DFT results

crystal & space group & system & method & remark & result \\
\hline
Sr2Au3Ga & Pmm2 & - & PBEsol & - & electronic DOS in a window of about ±0.4 eV centered on the Fermi energy 0.517 states/eV per atom \\
L12 Pd$_{3}$Cu & - & - & HSE06 & - & electronic DOS in a window of about ±0.4 eV centered on the Fermi energy 0.635 states/eV per atom \\
Ti2NbNi & Cmmm & - & PBEsol & doubtful: it relaxed to a cell whose proportions differ from the given one's by over 8% & electronic DOS in a window of about ±0.4 eV centered on the Fermi energy 1.117 states/eV per atom; maximum zone-centre phonon frequency ω$_{max}$ of the modelled cell 262.4 1/cm \\
BaCa$_{3}$Al$_{8}$ & P3m1 & - & LDA & - & electronic DOS in a window of about ±0.4 eV centered on the Fermi energy 0.491 states/eV per atom \\
Mn$_{4}$Rh$_{4}$BiSb$_{3}$ & P$\bar{4}$3m & - & mBEEF & - & electronic DOS in a window of about ±0.4 eV centered on the Fermi energy 0.645 states/eV per atom; spin polarization P close to the Fermi level -2.05 %; highest spin magnetic moment among all atomic sites 4.078 μ_B \\
VZnSe$_{2}$ & P$\bar{4}$m2 & at the lattice parameters of VMnSe$_{2}$ & MS-B86bl & - & electronic DOS in a window of about ±0.4 eV centered on the Fermi energy 0.423 states/eV per atom; highest spin magnetic moment among all atomic sites 2.245 μ_B \\
TaNbCo$_{10}$ & C2/m & - & SCAN+rVV10 & - & electronic DOS in a window of about ±0.4 eV centered on the Fermi energy 0.622 states/eV per atom; spin polarization P close to the Fermi level -41.00 %; highest spin magnetic moment among all atomic sites 1.700 μ_B \\
Sc3Ir3Co3Al2In & Imm2 & - & LDA & - & electronic DOS in a window of about ±0.4 eV centered on the Fermi energy 0.367 states/eV per atom \\
Pt$_{3}$SiGe & Cmcm & - & WC & - & electronic DOS in a window of about ±0.4 eV centered on the Fermi energy 0.373 states/eV per atom \\
Co$_{2}$NiAl & P4/mmm & - & r2SCAN & - & electronic DOS in a window of about ±0.4 eV centered on the Fermi energy 0.701 states/eV per atom; spin polarization P close to the Fermi level -61.21 %; maximum zone-centre phonon frequency ω$_{max}$ of the modelled cell 370.7 1/cm; highest spin magnetic moment among all atomic sites 1.679 μ_B \\
GdLaO$_{2}$ & C2/m & - & PBEsol+SOC & - & electronic DOS in a window of about ±0.4 eV centered on the Fermi energy 0.544 states/eV per atom; highest spin magnetic moment among all atomic sites 6.649 μ_B; maximum absolute local orbital moment 0.090 μ_B \\
Y$_{2}$SiS & C2/m & - & HSE06 & - & electronic DOS in a window of about ±0.4 eV centered on the Fermi energy 0.161 states/eV per atom; maximum zone-centre phonon frequency ω$_{max}$ of the modelled cell 310.6 1/cm \\
Sc$_{6}$AlFeO$_{2}$ & Fm$\bar{3}$m & - & PBEsol & - & electronic DOS in a window of about ±0.4 eV centered on the Fermi energy 0.883 states/eV per atom; spin polarization P close to the Fermi level -24.56 %; Hill shear modulus 72.91 GPa; Young's modulus E in the Hill approximation 179.4 GPa; maximum zone-centre phonon frequency ω$_{max}$ of the modelled cell 492.2 1/cm; highest spin magnetic moment among all atomic sites 2.641 μ_B \\
Rh$_{3}$Cu$_{6}$In$_{2}$Sn & C2/m & - & HISS & - & electronic DOS in a window of about ±0.4 eV centered on the Fermi energy 0.236 states/eV per atom; mixing energy relative to RhCu$_{2}$In and RhCu$_{2}$Sn in the P4/mmm structure -9.092 meV/atom \\
PdNiAuIn & P$\bar{1}$ & - & PBEsol & doubtful: the average over energy may be far from the value at the Fermi level itself, and can even change the other way & electronic DOS in a window of about ±0.4 eV centered on the Fermi energy 0.428 states/eV per atom \\
EuZn & P4/mmm & - & HSE06 & - & electronic DOS in a window of about ±0.4 eV centered on the Fermi energy 0.577 states/eV per atom; highest spin magnetic moment among all atomic sites 7.017 μ_B \\